Formula; Space group; Case; Theory; Remark; Result
(110) YSc₃InN₅ surface; I4mm, tetragonal; 9.2 Å thick film; DFT (PBEsol); -; "mean distance to the nearest neighbour 2.203 Å; distance between the film's outermost nuclei 7.150 Å; shortest distance between two atoms 2.110 Å"
(112̄0) B₄N₂PAs surface; P3m1, trigonal; 7.4 Å thick film; DFT (PBE); doubtful: the cells may differ in a second way, such as a distortion that only some of them made, so their differences needn't come from the stated change; "mean distance to the nearest neighbour 1.641 Å; distance between the film's outermost nuclei 7.006 Å; shortest distance between two atoms 1.444 Å"
(001) beta-Na₃SbS₄ surface; -; 14.2 Å thick film; DFT (r2SCAN); -; "mean distance to the nearest neighbour 2.559 Å; distance between the film's outermost nuclei 13.55 Å; shortest distance between two atoms 2.336 Å"
ScInS3; Cm; (010) surface, 5.7 Å film; DFT (PBE); -; "mean distance to the nearest neighbour 2.440 Å; distance between the film's outermost nuclei 6.689 Å; shortest distance between two atoms 2.317 Å"
MgPbO2; P4/nmm; (100) surface, 9.6 Å film; DFT (PBE); -; "mean distance to the nearest neighbour 2.101 Å; distance between the film's outermost nuclei 9.099 Å; shortest distance between two atoms 1.892 Å"
(0001) Fe₂PtNi₉ surface; P3̄m1, trigonal; 18.6 Å thick film; DFT (PBE); -; "mean distance to the nearest neighbour 2.499 Å; distance between the film's outermost nuclei 16.52 Å; shortest distance between two atoms 2.464 Å"
NaBi; -; (110)-oriented film, ~14 Å slab cut parallel to {100} of the cubic parent structure, with Li occupying the outermost Na sites; DFT (PBEsol); -; "mean distance to the nearest neighbour 3.183 Å; height between the outermost atoms 11.78 Å; distance from a replaced site to the nearest atom of the rest of the film 3.075 Å"
SnGeSb₄Te₈; C2/m, monoclinic; nanosheet, 2 ML; rev-vdW-DF2; -; "mean distance to the nearest neighbour 3.023 Å; height between the outermost atoms 24.80 Å; mean spacing of the layers 13.77 Å"